First-principles data

According to r2SCAN+D3(BJ), I6InY in C2, #5 has a cell volume per atom of 42 Å³/atom.